Computed values

Q: What does PBEsol at r2SCAN's lattice give for Si on N's site in beta-Si3N4 in P63/m (charge +1, C3 symmetry, atom: the defect's Si, with 1 N and 3 Si as neighbours)?
A: The single-atom (Einstein) wavenumber (stiffest axis, with all other atoms held) is 539 cm-1.

Q: What does r²SCAN give for the Ge-O pair ($\mathrm{Ge_{Si}}$–$\mathrm{O_{i}}$) in α-quartz SiO$_2$ in P3$_2$21 (charge 0, C1 symmetry, atom: the defect's O, with 1 O and 1 Si as neighbours)?
A: The single-atom (Einstein) wavenumber (stiffest axis, with all other atoms held) is 771 cm-1, the single-atom (Einstein) wavenumber (middle axis, with all other atoms held) is 632 cm-1 and the single-atom (Einstein) wavenumber (softest axis, with all other atoms held) is 270 cm-1.

Q: What does r²SCAN give for the C-H pair ($\mathrm{C_{O}}$–$\mathrm{H_{i}}$) in monoclinic HfO$_2$ (charge +1, at a 3-fold site of O, C1 symmetry, atom: the defect's C, with 1 H, 1 O and 3 Hf as neighbours)?
A: The single-atom (Einstein) wavenumber (stiffest axis, with all other atoms held) is 975 cm-1, the single-atom (Einstein) wavenumber (middle axis, with all other atoms held) is 765 cm-1 and the single-atom (Einstein) wavenumber (softest axis, with all other atoms held) is 499 cm-1.

Task: estimate the r²SCAN result for the Al-H pair ($\mathrm{Al_{Si}}$–$\mathrm{H_{i}}$) in 4H-SiC in P6$_3$mc (4H polytype, charge 0, Cs symmetry, atom: the defect's Al, with 1 H and 3 C as neighbours).
Answer: single-atom (Einstein) wavenumber (stiffest axis, with all other atoms held) 522 cm-1, single-atom (Einstein) wavenumber (middle axis, with all other atoms held) 501 cm-1 and single-atom (Einstein) wavenumber (softest axis, with all other atoms held) 294 cm-1